Crystal	Space group	Method	Distance to the next valence band [eV]
Sr2AcBiO6	P21/c	r2SCAN meta-GGA	0.00
Rb2NaBiCl6	P21/c	r²SCAN+rVV10	0.00
KCuSe	Cmcm	r²SCAN+rVV10	0.14
CaF₄Sr	P4/mmm	r2SCAN meta-GGA	0.01
Ca₂O₄Si	C2/c	r2SCAN meta-GGA	0.14
orthorhombic Bi₄CaO₁₅Ti₄	-	r2SCAN meta-GGA	0.00
La₅NaS₈	I4̄	r2SCAN meta-GGA	0.00
Se₄SrTb₂	Pnma	r²SCAN+rVV10	0.06
C₂H₆PONSCl₂	P1̄	r²SCAN+rVV10	0.05
C₁₁H₁₀N₂O₃S	P1̄	r²SCAN+rVV10	0.17
cotunnite-type Cl₂Sn	-	r²SCAN+rVV10	0.00
tetragonal NaNbO₃	P4/mbm	r2SCAN meta-GGA	0.00
As₂Cu₃Fr₃	R3̄m	r²SCAN+rVV10	0.12
La₂Se₄Sr	I4̄2d	r²SCAN+rVV10	0.00
Ba3SrSb2O9	P-3m1	r2SCAN meta-GGA	0.00
Ag₂S₂Sr	P3̄m1	r2SCAN meta-GGA	0.00
Sr2GaPaO6	P21/c	r2SCAN meta-GGA	0.00
CuFSrTe	P4/nmm	r2SCAN meta-GGA	0.00
KTa(PO4)2	P-3	r2SCAN meta-GGA	0.00
Li4CuAt5	R3m	r²SCAN+rVV10	0.00
Cu₂I₄NaRb	I222	r²SCAN+rVV10	0.47
F₂Zn	P4₂/nmc	r2SCAN meta-GGA	0.26
K₂S₄Se₅	P1	r²SCAN+rVV10	0.39
Ba₂F₂Te	I4/mmm	r²SCAN+rVV10	0.00
Li₈Se₆Th	R3̄	r2SCAN meta-GGA	0.00
C₁₁H₉F₃N₄O₂	P1̄	r²SCAN+rVV10	0.02
Ca₂LaNbO₆	Pc	r2SCAN meta-GGA	0.00
ferroelectric CsH₂O₄P	-	r2SCAN meta-GGA	0.05
ErMo₄Na₅O₁₆	I4₁/a	r2SCAN meta-GGA	0.00
Ag₂GeSiTe₄	Fmm2	r²SCAN+rVV10	0.63
BrCa₈P₅	I4̄	r2SCAN meta-GGA	0.00
CaF₈Y₂	Fmm2	r2SCAN meta-GGA	0.04